The (111) surface of YPt5Si in P4/mmm was studied in r2SCAN meta-GGA, where its surface energy γ equals 1.87 J/m2. AgHgVO4 in Pnma was studied in HSE06 hybrid DFT, where its calculated VBM–CBM gap equals 3.15 eV. Within r2SCAN meta-GGA, Ni$_{17}$Ti$_6$Ge$_7$ in #107 is found to have an enthalpy of formation of -0.49 eV/atom. Within r2SCAN meta-GGA, GaRhTi$_6$ in #123 is found to have a volumetric mass density of 5.93 g/cm3, an energy relative to competing phases of 77 meV atom⁻¹, a cohesion energy of 4.89 eV/atom and an electronic density of states at the Fermi level N(E$_F$) of 1.22 per eV per atom. Within r2SCAN meta-GGA, InCu$_2$La in #225 is found to have a volumetric mass density of 7.86 g/cm3, an energy relative to competing phases of 67 meV atom⁻¹, a cohesion energy of 3.82 eV/atom and an electronic density of states at the Fermi level N(E$_F$) of 0.35 per eV per atom. a MgCsSiTe$_3$(001) slab in #12 was studied in HSE06, as a correction to r²SCAN+rVV10 (remark: edges about 2.4 eV deeper on a face of like energy), where its ionisation energy calculated with HSE06 equals 2.07 eV and its EA (HSE06, most stable surface) equals -0.52 eV. Within r2SCAN meta-GGA, Tc$_2$Mo$_2$C$_3$ in #187 is found to have a magnetic moment per atom of 0.00 μB/atom. Within HSE06 hybrid DFT, Ga$_3$AsS$_3$ in #160 is found to have a calculated E$_g$^dir of 1.99 eV and a calculated electronic band gap E$_g$ with SOC included of 1.97 eV. Within the study of adsorption in BEEF-vdW (on RPBE's structures), the (010) surface of PdSbO4 in Cmmm (slab: large) is found to have a BEEF-vdW ensemble standard deviation of the OH adsorption energy of 0.21 eV, a BEEF-vdW ensemble standard deviation of the OOH adsorption energy of 0.34 eV and a spread of the binding energy difference between adsorbed OH and OOH across the BEEF-vdW ensemble of 0.16 eV. an Al$_4$Re$_{24}$Ta(310) slab in #217 was studied in r2SCAN meta-GGA, where its vacuum work function equals 4.66 eV. Within r2SCAN meta-GGA, Al$_2$Ru$_2$Ta in #139 is found to have a magnetic moment per atom of 0.00 μB/atom. a Ga$_3$FeZn$_8$O$_9$N$_3$(1$\bar{1}$0) slab in #1 was studied in r2SCAN meta-GGA, where its surface energy γ equals 1.19 J/m2.